[r²SCAN+rVV10] P21/c Hf0.5Zr0.5O2 with 6.25% of the cations replaced by Si, 0 GPa, Hf15Zr15Si2O64 quasirandom supercell, single configuration: mean static permittivity (at fixed strain) = 17.9, lowest principal static permittivity (at fixed strain) = 15.3, middle principal static permittivity (at fixed strain) = 18.2, highest principal static permittivity (at fixed strain) = 20.3
[r²SCAN+rVV10 with PBEsol's Born charges and ε∞] Sc/Ta-substituted SrTiO3 in the perovskite structure (1 Ti-site Sc and 1 Ti-site Ta per 4 f.u.), minimum-energy configuration among those sampled, fully optimized, P1 symmetry, a ≤ b ≤ c in pseudocubic notation, monodomain, clamped-cell response at 0 K (remark: this method missed its lab check; functionals disagree over twofold along one direction; functionals disagree on how polar it is; the cell is polar, so this may be a frozen ferroelectric's response; its symmetry isn't settled; omits the quantum motion that keeps real SrTiO3 non-polar): mean static permittivity = 88.3, static permittivity along a = 97.4, static permittivity along b = 97.5, static permittivity along c = 70.1
[r²SCAN+rVV10] tetragonal (P42/nmc) HfO2 with Be on 3.12% of the cation sites and compensating vacancies on 1.56% of the O sites, clamped to the polar phase's (001) plane at 0% biaxial strain, in its own lowest orientation, one quasi-random Hf31BeO63 cell (remark: this method missed its lab check; the tetragonal cell is distorted, and is tetragonal only on average): mean static permittivity (at fixed strain) = 32.1, static permittivity normal to the film (at fixed strain, with its fourfold axis in the film's plane) = 34.8, lowest principal static permittivity (at fixed strain) = 19.2, middle principal static permittivity (at fixed strain) = 34.8, highest principal static permittivity (at fixed strain) = 42.3
[LDA] (Mg, W)-codoped t-Hf0.5Zr0.5O2 (P42/nmc) with dopants on 3.12% and 3.12% of cation sites, respectively, 0 GPa, Hf15Zr15MgWO64 quasirandom supercell, single configuration (remark: the same calculation in r2SCAN+rVV10 missed its lab check; the cell is held, and may deform if free; linear only in small fields; functionals disagree widely): mean static permittivity (at fixed strain) = 49.7, lowest principal static permittivity (at fixed strain) = 20.1, middle principal static permittivity (at fixed strain) = 60.6, highest principal static permittivity (at fixed strain) = 68.3
[r2SCAN] Pca2₁ ZrO2 with La on 3.12% and Ta on 3.12% of the cation sites, 0 GPa, Zr30LaTaO64 quasirandom supercell, single configuration: mean static permittivity (at fixed strain) = 26.9, static permittivity along the long axis a (at fixed strain) = 22.5, static permittivity along b (at fixed strain) = 29.3, static permittivity along the polar axis c (at fixed strain) = 28.9
[LDA] polar o-phase of ZrO2 (Pca2_1) with Ge substituting 6.25% of the cations and 3.12% of the O sites left vacant without charge compensation, 0 GPa, Zr30Ge2O62 quasirandom supercell, single configuration (remark: not checked against measurements): mean static permittivity (at fixed strain) = 30.0, mean optical permittivity = 5.60, static permittivity along the long axis a (at fixed strain) = 32.7, static permittivity along b (at fixed strain) = 26.9, static permittivity along the polar axis c (at fixed strain) = 30.5
[PBEsol] (Sc, V) co-doped monoclinic ZrO2 (P21/c) with 6.25% Sc and 6.25% V on the cation sites, 0 GPa, Zr28Sc2V2O64 quasirandom supercell, single configuration: mean static permittivity (at fixed strain) = 23.0, lowest principal static permittivity (at fixed strain) = 17.5, middle principal static permittivity (at fixed strain) = 24.7, highest principal static permittivity (at fixed strain) = 26.7
[r2SCAN] Er-substituted polar orthorhombic HfO2 with Er on 6.25% of cation sites and 1.56% of the O sites vacant to compensate it, (001) thin film under +2% biaxial strain, one quasirandom Hf30Er2O63 supercell (remark: not checked against measurements): mean static permittivity (at fixed strain) = 24.4, static permittivity normal to the film (at fixed strain) = 25.3, mean optical permittivity = 4.63, static permittivity along the long axis a (at fixed strain) = 20.3, static permittivity along b (at fixed strain) = 27.5, static permittivity along the polar axis c (at fixed strain) = 25.3
[PBEsol] polar orthorhombic Hf0.5Zr0.5O2 with Ce substituting for 6.25% of the cations, (111) thin film under +1% biaxial strain, one quasirandom Hf15Zr15Ce2O64 supercell (remark: not checked against measurements): mean static permittivity (at fixed strain) = 26.7, static permittivity normal to the film (at fixed strain) = 26.0, mean optical permittivity = 5.49, static permittivity along the long axis a (at fixed strain) = 23.0, static permittivity along b (at fixed strain) = 29.3, static permittivity along the polar axis c (at fixed strain) = 27.8
[r2SCAN] P21/c ZrO2 with 6.25% of the cations replaced by Sn, 0 GPa, Zr30Sn2O64 quasirandom supercell, single configuration: mean static permittivity (at fixed strain) = 20.0, lowest principal static permittivity (at fixed strain) = 16.4, middle principal static permittivity (at fixed strain) = 20.8, highest principal static permittivity (at fixed strain) = 22.8
[HSE06] tetragonal ZrO2:Ce (P42/nmc, Ce at 37.5% of cations), 0 GPa, Zr20Ce12O64 quasirandom supercell, single configuration (remark: the same calculation in r2SCAN+rVV10 missed its lab check): mean static permittivity (at fixed strain) = 45.3, lowest principal static permittivity (at fixed strain) = 25.6, middle principal static permittivity (at fixed strain) = 52.1, highest principal static permittivity (at fixed strain) = 58.1
[LDA] rutile TiO2 with 2 Ti replaced by Al and 1 oxygen vacancy in a supercell of 16 formula units, lowest arrangement found, (110) film at -2% biaxial strain, space group Fmm2, the ideal rutile cell's axes a ≤ b, single domain at 0 K and fixed strain (remark: the same calculation in r2SCAN+rVV10 missed its lab check; the rutile cell can't hold a distortion that may lower it; for one orientation of the dopants; the cell is polar, so this may be a frozen ferroelectric's response; undoped rutile TiO2 comes out much too soft): mean static permittivity = 72.9, static permittivity normal to the film = 57.6, static permittivity along a = 45.7, static permittivity along b = 45.7, static permittivity along c = 127